First-principles data

Task: estimate the RPBE//r²SCAN+rVV10 result for the reaction In(OH)* + F* + H2O(g) → In(OH)2* + HF(g) at a top In atom (originally bonded to 6 F) on (01$\bar{1}$2) InF$_{3}$ (simulation cell with a 1.17 nm² cross-section parallel to the surface) (remark: not checked against measurements).
Answer: ligand uptake energy (negative = exothermic) 0.26 eV

Task: estimate the rev-vdW-DF2 result for the band of the bend of NH bonded to two Si (mixed with the wag of NH2 bonded to Si; the lower in wavenumber of 2 such; one mode per cell) at the reacting site after the step N-H* + MoCl5 → N-MoCl4* + HCl on β-Si$_{3}$N$_{4}$(0001) with 6.0 NH$_{2}$/nm² and 6.0 NH/nm² (cell covering 1.5 square nanometres) (remark: not checked against measurements; other bonds also changed, which the equation doesn't show; the product may have lower forms; less sure, as it couples to atoms that were held).
Answer: infrared band strength per cell for out-of-plane polarisation 1.0 km/mol

Task: estimate the r²SCAN result for a carbon substitutional on oxygen in ferroelectric orthorhombic hafnium oxide (charge +3, at a 4-fold site of O, C1 symmetry, local vibrational mode: the highest of 2).
Answer: KE(defect C)/KE(mode) 0.61, fraction of the mode's kinetic energy on an O atom 1.40 Å from the defect's C (larger fraction of 2 such atoms) 0.26 and fractional contribution to the mode's kinetic energy from the smaller contributor of 2 oxygen atoms 1.40 Å from the defect's carbon 0.12

Q: What does PBEsol on r²SCAN geometries give for zinc diffusion by exchange with a vacancy in rhenium (Re) [No. 194] (Re-site substitutional–vacancy pair, vacancy also on the Re site) (remark: the same calculation in r2SCAN missed its lab check on differences between solutes)?
A: The activation energy of diffusion with equilibrium vacancies is 5.12 eV and the activation energy of diffusion at a fixed vacancy concentration is 1.62 eV.

Q: What does optB88-vdW//rev-vdW-DF2 give for CH$_{3}$O on the (110) surface of molybdenum precovered with 5.3 iodine atoms per nm² (1.12 nm² of surface per periodic cell) (remark: the same calculation in rev-vdW-DF2 missed its lab check on clean surfaces; the layer rearranges into a higher form than its reference, and a lower one may exist)?
A: The formation energy E$_{f}$ with respect to gaseous CH$_{4}$, H$_{2}$O and H$_{2}$ is -0.17 eV and the ΔE$_{ads}$ relative to the clean surface (positive = weaker adsorption) is 0.46 eV.

Q: What does harmonic transition-state theory on optB88-vdW//rev-vdW-DF2 give for the reaction Mo(NH2)(PF3)4* → Mo(NH)(PF3)4* + H* on Mo/N-terminated β-Mo2N(001) (remark: the same calculation in rev-vdW-DF2 missed its lab check on barriers; a bond is so stretched that an adsorbate may be little more than its pieces)?
A: The 300 °C reverse rate constant per site at unit coverages, log10(k/s⁻¹) is 2.4.

Task: estimate the ωB97X-D3(BJ) result for the transition state of the gas-phase reaction Hf(CH3)2Cp2 + HOSiH2OSiH2OH → Hf(OSiH2OSiH2OH)(CH3)2Cp + CpH (singlet path, step 2 of 2; path: direct proton transfer from the second OH; second reactant: a molecular model of a pair of neighbouring silanols; surface modeled: silica).
Answer: r(Hf–C) of the scissile bond 3.30 Å, Mayer bond order of the reaction's scissile Hf–C bond 0.23, H-O distance (shorter bond that the reaction breaks) 1.20 Å, H-O Mayer bond order (shorter bond that the reaction breaks) 0.46, H-O distance (longer bond that the reaction breaks) 5.08 Å and H-O Mayer bond order (longer bond that the reaction breaks) 0.00

Q: What does transition-state theory on PBEsol with r²SCAN+rVV10's prefactor give for a Hf adatom on Rh(100) (remark: the same calculation in r2SCAN+rVV10 missed its lab check on barriers; the prefactor is assumed, and may be tenfold off)?
A: The rate constant k$_{ex}$(25 °C) per path for exchange with a surface atom is 5.5e-15 s⁻¹, the rate constant k$_{ex}$(100 °C) per path for exchange with a surface atom is 1.2e-09 s⁻¹, the rate constant k$_{ex}$(250 °C) per path for exchange with a surface atom is 0.0014 s⁻¹ and the rate constant k$_{ex}$(400 °C) per path for exchange with a surface atom is 3.2 s⁻¹.

Q: What does LAK on r²SCAN geometries give for an O atom (bonded to 3 In and 1 Zn at 1.96 to 2.30 Å) in amorphous In-Zn oxide (In:Zn = 2:1) (defect-free, quenched sample 5) (remark: such values missed their lab check; a learned potential made the glass; the sign means little, as η is near 1)?
A: The ¹⁷O quadrupolar coupling constant C_Q is 1.59 MHz.

Task: estimate the harmonic transition-state theory on optB88-vdW//rev-vdW-DF2 result for the decomposition of adsorbed SiCl$_{2}$N(C(CH$_{3}$)(NCH$_{3}$))(CH$_{3}$) to adsorbed N,N'-dimethylacetamidinate and adsorbed SiCl$_{2}$ over the Co/Si-terminated (110) surface of CoSi$_{2}$ (Me-amd: N,N'-dimethylacetamidinate) (remark: the same calculation in rev-vdW-DF2 missed its lab check on barriers).
Answer: log10 of the forward rate coefficient in s⁻¹ at 200 °C 12.0, log10 of the forward rate coefficient in s⁻¹ at 300 °C 12.3, log10 of the forward rate coefficient in s⁻¹ at 400 °C 12.6 and 300 °C reverse rate constant per site at unit coverages, log10(k/s⁻¹) 9.3

Q: What does collision-limit rate theory on r²SCAN-D4//ωB97X-D3(BJ) give for the gas-phase ligand exchange YCp3 + Al(CH3)3 → Y(CH3)Cp2 + Al(CH3)2Cp (remark: not checked against measurements; no saddle was found, and the real rate may be far lower)?
A: The upper limit to log₁₀ k at 100 °C (high-pressure limit, k in cm³ molecule⁻¹ s⁻¹) is -23.0, the upper limit to log₁₀ k at 200 °C (high-pressure limit, k in cm³ molecule⁻¹ s⁻¹) is -19.5, the upper limit to log₁₀ k at 300 °C (high-pressure limit, k in cm³ molecule⁻¹ s⁻¹) is -17.3 and the upper limit to log₁₀ k at 400 °C (high-pressure limit, k in cm³ molecule⁻¹ s⁻¹) is -15.7.

Q: What does LAK on r²SCAN geometries give for an O atom (bonded to 3 Ga at 1.82 to 2.00 Å) (the 2nd highest in coupling of 3 such) in amorphous Ga$_{2}$O$_{3}$ (defect-free quenched configuration #8) (remark: such values missed their lab check; a learned potential made the glass)?
A: The ¹⁷O quadrupolar coupling constant C_Q is 4.48 MHz.